First-principles data

## CuAgSb<sub>2</sub> in Pm
r2SCAN-L results
remark: doubtful: it includes the strain energy of another functional's geometry
excess enthalpy over a mechanical mixture of Cmcm AgSb and Cmcm CuSb: 32.60 meV per atom